Computed values

At the r²SCAN with HSE06 band edges level, a Ca-on-Ga antisite defect in GaCa6N5 (space group P63/mcm) (under the most favorable growth conditions for the defect) shows a defect formation enthalpy with the Fermi energy at midgap of 3.31 eV.
According to r²SCAN with HSE06 band edges, an In-on-Ga antisite defect in Ga7InN8 (space group Cm) (2a site at x = 0.09, y = 0, z = 0.67, in equilibrium with the competing phases the host would decompose into) has a defect formation enthalpy with the Fermi energy at midgap of 0.22 eV.
At the r²SCAN with HSE06 band edges level, a Ge-on-Si antisite defect in Ge3SiO8 (space group P3221) (under the most favorable growth conditions for the defect) shows a defect formation enthalpy with the Fermi energy at midgap of 0.27 eV.
At the r²SCAN with HSE06 band edges level, a Zn vacancy in defect chalcopyrite Al2ZnSe4 (under the most favorable growth conditions for the defect) shows a defect formation enthalpy with the Fermi energy at midgap of 0.70 eV.
At the r²SCAN+rVV10 with HSE06 band edges level, In on Ag's site in AgInGeTe4 (space group I-4) (in the growth that favours it most) shows a defect formation enthalpy with the Fermi energy at midgap of 1.20 eV.
According to r²SCAN with HSE06 band edges, a Sn interstitial in SnCa2O4 (space group Pbam) (under the most favorable growth conditions for the defect) has a defect formation enthalpy with the Fermi energy at midgap of 3.34 eV.
According to r²SCAN with HSE06 band edges, S at the Se position in RuAsSe (space group P21) (2a site (0.16, 0.37, 0.57), most favorable growth conditions for the defect) has a defect formation enthalpy with the Fermi energy at midgap of 0.02 eV.
According to r²SCAN with HSE06 band edges, Li at the Ca position in Al2Ca3P4 (space group C2/c) (Wyckoff site 8f, x = 0.12, y = 0.37, z = 0.97, optimal growth conditions for forming this defect) has a defect formation enthalpy with the Fermi energy at midgap of 0.27 eV.
At the r²SCAN with HSE06 band edges level, a Ba vacancy in Sr3BaF8 (space group Pm-3m) (under the most favorable growth conditions for the defect) (remark: further charges may be stable) shows a defect formation enthalpy with the Fermi energy at midgap of -0.94 eV.
At the r²SCAN+rVV10 with HSE06 band edges level, K vacancy in K2LiInAs2 (space group Cmce) (site 8e at 0.25 0.18 0.25, in the growth that favours it most) shows a defect formation enthalpy with the Fermi energy at midgap of 0.27 eV.
According to r²SCAN+rVV10 with HSE06 band edges, F at the Se position in GaCuLa2Se5 (space group Cmc21) (4a site (0, 0.31, 0.34), most favorable growth conditions for the defect) has a defect formation enthalpy with the Fermi energy at midgap of 1.22 eV.
According to r²SCAN with HSE06 band edges, interstitial H in GaVO4 (space group Cmcm) (in the growth that favours it most) has a defect formation enthalpy with the Fermi energy at midgap of 0.24 eV.
At the r²SCAN+rVV10 with HSE06 band edges level, Te on Zn's site in Cd7ZnTe8 (space group F-43m) (in the growth that favours it most) shows a defect formation enthalpy with the Fermi energy at midgap of 1.26 eV.
At the r²SCAN with HSE06 band edges level, an O interstitial in Al2SrGeO6 (space group C2/c) (under the most favorable growth conditions for the defect) shows a defect formation enthalpy with the Fermi energy at midgap of 2.33 eV.
According to r²SCAN with HSE06 band edges, a H interstitial in SrCF (space group C2/m) (under the most favorable growth conditions for the defect) has a defect formation enthalpy with the Fermi energy at midgap of 0.90 eV.
At the r²SCAN+rVV10 with HSE06 band edges level, F at the Se position in high-temperature GeSe2 (4e (0.23, 0.12, 0.9), under optimal growth conditions for forming this defect) shows a defect formation enthalpy with the Fermi energy at midgap of 0.99 eV.
At the r²SCAN with HSE06 band edges level, Si on Al's site in CuAl3P2Se2 (space group P-4m2) (site 1d at 0 0 0.5, in the growth that favours it most) (remark: further charges may be stable) shows a defect formation enthalpy with the Fermi energy at midgap of 0.75 eV.
At the r²SCAN+rVV10 with HSE06 band edges level, a Hg vacancy in Hg2MgS3 (space group Cmc21) (under the most favorable growth conditions for the defect) (remark: further charges may be stable) shows a defect formation enthalpy with the Fermi energy at midgap of 2.04 eV.
According to r²SCAN with HSE06 band edges, interstitial Si in Lu2SiO5 (space group P21/c) (in the growth that favours it most) has a defect formation enthalpy with the Fermi energy at midgap of 3.51 eV.
At the r²SCAN with HSE06 band edges level, F on Te's site in Cu2HgSiTe2S2 (space group C2) (in the growth that favours it most) (remark: further charges may be stable) shows a defect formation enthalpy with the Fermi energy at midgap of 1.05 eV.
According to r²SCAN with HSE06 band edges, Be on B's site in CaSn(BO3)2 (space group R-3) (in the growth that favours it most) has a defect formation enthalpy with the Fermi energy at midgap of 1.01 eV.
At the r²SCAN with HSE06 band edges level, a Mo-on-Sc antisite defect in MoSc6O12 (space group R-3) (under the most favorable growth conditions for the defect) (remark: further charges may be stable) shows a defect formation enthalpy with the Fermi energy at midgap of -2.59 eV.
According to r²SCAN+rVV10 with HSE06 band edges, F at the S position in CdS (space group P63mc) (2b site (1/3, 2/3, 0.44), under the growth conditions most favorable for the defect) (remark: further charges may be stable) has a defect formation enthalpy with the Fermi energy at midgap of 0.51 eV.
At the r²SCAN+rVV10 with HSE06 band edges level, Mg at the In position in Al2InAs3 (space group Cc) (under the most favorable growth conditions for the defect) shows a defect formation enthalpy with the Fermi energy at midgap of 0.20 eV.